1. pristine Cu(100), recoil ejection of Cu from the surface, kick along the outward normal to the Cu atom, which has 8 Cu-Cu bonds to the surface and is outermost, 1.01 nm² cell at 0 K: r²SCAN molecular dynamics (remark: this method missed its lab check on differences between elements' cohesive energies; may be off, as the trajectory didn't conserve energy well; from the kinematics of one elastic head-on hit from behind, so not a sputtering threshold) minimum incident He ion energy to reach the recoil threshold 22.6 eV, minimum incident Ne ion energy to reach the recoil threshold 6.90 eV, minimum incident Ar ion energy to reach the recoil threshold 5.32 eV, minimum incident Kr ion energy to reach the recoil threshold 5.15 eV, minimum incident Xe ion energy to reach the recoil threshold 5.74 eV, knock-on threshold (incident electron energy) 130 keV
2. intermediate IM2 in the attack of HF on Ga(OH)2(H2O)-PH2 (a molecular model of GaP) leading to Ga–P cleavage in water, 3 further explicit waters, etchant at 1 mol/L, a path on which the metal first binds the new group; at this point: with the bond whole and a new group other than water on the metal: ωB97M-V/SMD//B3LYP-D4 Ga–P(leaving group) Wiberg bond index 0.44, net atomic charge of the gallium centre from intrinsic atomic orbitals 1.26 e, net atomic charge of the leaving P from IAO population analysis 0.22 e, Wiberg bond index (WBI) for the new Ga-F bond 0.49
3. HNEtMe adsorbed on α-quartz SiO2(0001) with 9.7 geminal silanols per nm², coverage 0.70 per nm², reacted: C3H10N (with H from the surface, unbound): HSE06-D3//r²SCAN+rVV10 (remark: the same calculation in r2SCAN+rVV10 missed its lab check; other products may be lower) reactive adsorption energy from the gas (negative if exothermic) -0.90 eV
4. vacuum-separated ZrO2 (010) slab containing 6 cation planes and constructed from the non-centrosymmetric orthorhombic structure (space group Pca2_1), bulk P along [001], HCl surface density of 1 per 27 Å² on each of the two faces: LDA on r²SCAN+rVV10 geometries (remark: not checked against measurements) γ_surf (mean of both faces, relative to the crystal and free HCl at 0 K) 0.55 J m⁻², ΔE vs. bulk m-phase (P21/c) and free HCl at 0 K 193.6 meV per cation, parent bulk phase energy with the monoclinic (P21/c) bulk set to zero 40.1 meV per cation, mean HCl uptake energy per molecule, relative to the adsorbate-free film (negative if downhill) -2.308 eV
5. non-crystalline TiO2 with 4.1 surface OH groups per square nanometer, reaction [C4H9O3P]H* + MoO2Cl2 → [C4H9O3P]MoO2Cl* + HCl at a full inhibitor layer of butylphosphonic acid (bound by BuPO3H2 + OH* → PC4H10O3* + H2O; 3.4 per nm²), 1.46 nm² supercell, gas pressure 10 Pa: transition-state theory on optB88-vdW//r²SCAN+rVV10 (remark: not checked against measurements; from a constrained structure, not a true saddle; one patch of a glass that a learned potential made; the products lie above the transition state; with estimated vibrations) Ea(from adsorbed state, 400 °C) in the Arrhenius rate law 0.37 eV, log k (base 10, k in s⁻¹) for the surface reaction from the adsorbed state at 400 °C 10.5, lg of the reactive collision probability at the surface at 400 °C -4.3
6. TiO2 (rutile phase, 8-f.u. supercell, 1 Ti replaced with Hf), stress-free, space group C2/m, the ideal rutile cell's axes a ≤ b: LDA (remark: not checked against measurements) unit-cell dimension a 4.587 Å, b 4.587 Å, lattice constant c 2.955 Å, cell volume divided by the number of formula units 31.09 Å^3, maximum lattice angle deviation from 90° 0.4 °
7. HCl + Hf(OH)3(OAl(OH)2(H2O)) → Al(OH)3(H2O) + HfCl(OH)3 (in water), solutes in molecular (undissociated) form, 1 M in pure water, implicit solvation only: r²SCAN-D4/SMD//B3LYP-D4 (remark: checked against only a few measurements) Gibbs free energy of reaction at 25 °C -27.3 kJ mol⁻¹
8. indium zinc oxide (amorphous, 1 In per 1 Zn), In atom (bonded to 6 O; 3.94 Å from the defect) at an O vacancy (charge 0; the missing O was bonded to 3 In and 1 Zn; nearest metals Zn at 1.9 Å, In at 2.1 Å, In at 2.2 Å, In at 2.7 Å and Zn at 3.3 Å): HSE06 on r²SCAN geometries (remark: such values missed their lab check, which had only other elements; a learned potential made the glass; the structure isn't a minimum in HSE06; it may ionize in a larger cell) nuclear quadrupole interaction constant C_Q(¹¹⁵In) -184 MHz
9. Ca-substituted perovskite SrTiO3 (4 Ca on Sr sites per 8 formula units), one quasi-random cell, (001) film clamped to the lattice of SrRuO3, space group Pm, pseudocubic axes a ≤ b: GGA-PBEsol (remark: not checked against measurements; for one orientation of the dopants) unit-cell dimension a 3.900 Å, b 3.900 Å, lattice constant c 3.816 Å, cell volume divided by the number of formula units 58.04 Å^3
10. Cr + As system (two neutral atoms in free space), lowest-energy state found, μ > 0 for As(δ+) polarity: scalar-relativistic r²SCAN dipole moment at a separation of 2 Å -3.54 D, dipole moment at a separation of 2.2 Å -3.75 D
11. the gas-phase reaction W(O)HCl3 → WOCl2 + HCl: transition-state theory on CCSD(T)//PBE0-D3(BJ) (remark: not checked against measurements; the products need a change of spin) log10 k_uni (s⁻¹) in the high-pressure limit at 200 °C -4.9, log10 k_uni (s⁻¹) in the high-pressure limit at 300 °C -1.5, log10 k_uni (s⁻¹) in the high-pressure limit at 400 °C 0.9
12. alpha-beryllium oxide, C_Be: DD-RSH-CAM (remark: a charge may not be stable; the host's gap may be too wide) charge-state transition level (-/2-) referenced to the VBM 7.21 eV, charge-state transition level (-/2-) under the CBM 4.47 eV
13. gaseous SiCl(OH)⁺, doublet, cation of: chloro(hydroxo)silicon: ωB97X-D3(BJ) distance between Si and Cl 1.958 Å, distance between Si and O 1.576 Å, Cl-Si-O bond angle 118 °
14. Kr + Cd system (two neutral atoms in free space), collision treated classically, repulsive wall only, lowest state found, as a function of relative translational energy: scalar-relativistic r²SCAN (remark: not checked against measurements) momentum-transfer cross section at 100 eV 4.93 Å², momentum-transfer cross section at 300 eV 3.10 Å², momentum-transfer cross section at 1000 eV 1.74 Å², momentum-transfer cross section at 3000 eV 0.907 Å²
15. underdense amorphous InGaZnO4 of density 5.53 g/cm³, Zn atom (neighbours O at 1.91, 1.93, 2.07 and 2.08 Å; nearest metal Ga at 2.81 Å; 3.98 Å from the defect) at interstitial H (charge 0; as H on metal; nearest metals Zn at 1.7 Å, In at 2.4 Å, Zn at 2.7 Å, Zn at 3.0 Å and Zn at 3.8 Å): LAK on r²SCAN geometries (remark: a learned potential made the glass; the structure isn't a minimum in HSE06; the isotropic part lacks core polarization; this form is never the stable one in HSE06) A_iso(⁶⁷Zn) 9.1 MHz, smallest-magnitude principal value of the ⁶⁷Zn hyperfine tensor 7.0 MHz, intermediate-magnitude ⁶⁷Zn A-tensor principal component 8.7 MHz, principal value of A(⁶⁷Zn) with the largest magnitude 11.7 MHz
16. non-crystalline Al2O3 with 7.2 surface OH groups per square nanometer, reaction MeSH → SMe* + H* (by S-H scission; MeSH = methanethiol), 1.11 nm² of surface per supercell: ωB97M-V//r²SCAN+rVV10 (remark: not checked against measurements; one patch of a glass that a learned potential made; the slab has a lower form) reaction energy before product desorption, relative to the separated reactants -0.39 eV
17. H-terminated Si(110) (one H per surface Si atom), etch step (*Si)SiF3 + HF(g) + NH3(g) → *SiH + NH3(g) + SiF4(g) (HF breaking the last Si-Si back bond, with NH3 as the proton's relay; once the site has reacted with 2 HF), simulation box with 1.25 nm² in-plane area: HSE06-D3(BJ)//r²SCAN+rVV10 (remark: its k-points omit Γ, so the gap may be too wide; may include the relief of strain in an etched pit) calculated band gap Eg of the thin slab after reaction (surface states included, any gas-phase product removed) 2.55 eV, top of the slab's occupied states relative to vacuum at the end of the step, with any evolved gas removed -5.59 eV, slab LUMO energy vs. vacuum after reaction, with any gas-phase product removed -3.03 eV
18. unsupported w-ZnO(10-10) film (P6_3mc, 6 cation layers), 2×1 supercell, 2 HF adsorbed on each surface per 34 Å² cell: r²SCAN+rVV10 (remark: not checked against measurements) γ_surf (mean of both faces, relative to the crystal and free HF at 0 K) -0.23 J m⁻², energy relative to bulk wurtzite (P63mc) and isolated HF at 0 K -40.2 meV per cation, mean HF uptake energy per molecule, relative to the adsorbate-free film (negative if downhill) -1.597 eV
19. amorphous In-Ga-Zn oxide (In:Ga:Zn = 2:2:1), In atom (bonded to 6 O; 2.67 Å from the defect) at interstitial H (charge +1; as a hydroxyl; nearest metals Ga at 2.3 Å, Ga at 2.5 Å, Ga at 2.6 Å, In at 2.7 Å and In at 3.5 Å): HSE06 on r²SCAN geometries (remark: such values missed their lab check, which had only other elements; a learned potential made the glass; includes a lasting rearrangement of the glass) nuclear quadrupole interaction constant C_Q(¹¹⁵In) -192 MHz
20. gas-phase dissociative ionization e⁻ + α-terpinene → C7H9⁺ (SMILES CC1=CC=[C]CC1) + iPr + 2 e⁻, parent molecule: 1-isopropyl-4-methyl-1,3-cyclohexadiene: B2GP-PLYP-D3(BJ)//ωB97X-D3(BJ) (remark: this method's mean absolute error is over its lab check's limit; a ground state's spin is unsure) thermochemical threshold Eth(0 K) 11.61 eV
21. ruthenium (P63/mmc), hop of a single Al impurity into an adjacent Ru vacancy, jump vector (1, 1, 0) in fractional coordinates, jump length 2.7 Å: RPBE + a wind-force scattering model (remark: the same calculation in r2SCAN missed its lab check; its sign is often wrong in transition metals) electromigration wind-force coefficient K, Z*_wind × ρ, with j parallel to the jump vector (negative = force in the direction of electron flow) 68 micro-ohm cm
22. H2O2 + SiCl(SiH3)3 reaction yielding HCl + Si(OOH)(SiH3)3 in water, solutes in molecular (undissociated) form, 1 M in pure water, implicit solvation only: DLPNO-CCSD(T)/CBS//B3LYP-D4 plus ωB97M-V/SMD solvation (remark: checked against only a few measurements) Gibbs free energy of reaction at 25 °C 35.4 kJ mol⁻¹
23. amorphous indium gallium zinc oxide with an atomic ratio of In:Ga:Zn = 4:2:3, In atom (bonded to 5 O; 3.74 Å from the defect) at interstitial H (charge -1; as H on metal; nearest metals In at 1.7 Å, In at 2.4 Å, In at 3.1 Å, Zn at 3.3 Å and Zn at 3.6 Å): r²SCAN (remark: not checked against measurements; a learned potential made the glass; usually not the lowest form at this charge; without the cell's charged background, about 0.2 eV higher per unit of positive charge; with the core hole its sign may differ) initial-state In 1s core-level binding energy shift relative to the In average in the defect-free film -0.54 eV, initial-state In 1s core-level binding energy shift relative to the same atom in the defect-free structure -0.07 eV
24. the reaction AlH(CH3)* → AlH* + CH3* on Al/Ir-terminated IrAl(110): r²SCAN+rVV10//rev-vdW-DF2 (remark: this method puts whole depositions too far uphill; a bond is so stretched that an adsorbate may be little more than its pieces) reaction energy E_rxn, non-interacting separate adsorbates 1.00 eV
25. gas-phase dissociative ionization e⁻ + HfCp2(NH2)2 → HfCp(NH2)2⁺ + Cp + 2 e⁻: r²SCAN-D4//ωB97X-D3(BJ) (remark: not checked against measurements) thermochemical threshold Eth(0 K) 9.34 eV
26. tungsten (110) surface with an ordered (2×1) oxygen adlayer in three-fold hollows at half-monolayer coverage, reaction aniline → C6H6N* + H* (by C-H scission, with the H going to the surface's O), 1.13 nm² supercell, gas pressure 10 Pa: transition-state theory on r²SCAN+rVV10 (remark: this method missed its lab check on sticking probabilities; with estimated vibrations) lg(A/s⁻¹) for the forward reaction of the adsorbed reactant, T = 250 °C 12.6, log k (base 10, k in s⁻¹) for the surface reaction from the adsorbed state at 250 °C 2.3
27. gas-phase reaction NbCp(CO)4 → NbCp(CO)3 + CO: CCSD(T)//PBE0-D3(BJ) (remark: not checked against measurements; a ground state's spin is unsure) reaction enthalpy ΔrH at T = 298 K 188.7 kJ mol⁻¹
28. gaseous Mn(CO)4⁺, quintet, cation of: tetracarbonylmanganese: ωB97X-D3(BJ) (remark: a ground state's spin is unsure) net Hirshfeld charge on the Mn atom 0.25 e, Hirshfeld charge on each CO ligand 0.19 e, Hirshfeld atomic spin population of manganese 3.68, Hirshfeld spin per CO 0.08
29. gas-phase dissociative ionization e⁻ + Si(OH)(OtBu)2 → Si(OtBu)2 + OH⁺ + 2 e⁻: ωB97M-V//ωB97X-D3(BJ) (remark: not checked against measurements) thermochemical threshold Eth(0 K) 16.25 eV
30. bare Mo(110), reaction Ru(tmm)(CO)3 → C7H5O3Ru* + H* (by C-H scission; Ru(tmm)(CO)3 = tricarbonyl(trimethylenemethane)ruthenium) at a full inhibitor layer of ethanol (bound by EtOH → C2H5O* + ½ H2; 5.9 per nm²), less one molecule per cell,, 1.54 nm² cell: r²SCAN+rVV10 (remark: not checked against measurements; a lower path may exist; the inhibitors move aside, over an unknown barrier; the reference layer relaxed to a lower form; the top may be a constrained point on the way into the layer) transition-state energy relative to the separated reactants 0.31 eV, ΔETS = ETS(with inhibitor) − ETS(without inhibitor), best site on each surface 5.49 eV
31. added Li atom in a-Si3N4, midgap Fermi level: HSE06 on r²SCAN geometries (remark: not checked against measurements; a learned potential made the glass; the guest binds to a flaw of the glass in some cells) most stable charge state 1 e
32. hafnia (Pca21), V_O, O site, CN = 4 (Hf), d_avg = 2.18 Å, M = 0 μB (q = 0), 1 μB (q = -1): HSE06 + one-dimensional multiphonon theory (remark: such values missed their lab check badly, and real capture can be far faster) electron trapping cross-section at 300 K, direct multiphonon mechanism, trap charge 0 before capture 9.8e-15 cm², electron trapping cross-section at 150 K, direct multiphonon mechanism, trap charge 0 before capture 1.6e-14 cm², electron trapping cross-section at 450 K, direct multiphonon mechanism, trap charge 0 before capture 7.1e-15 cm², electron capture coefficient Cn at 300 K by direct multiphonon capture, initial charge state 0 8.3e-08 cm³/s, Ea of the electron capture cross section around 300 K, defect initially in charge state 0 -0.02 eV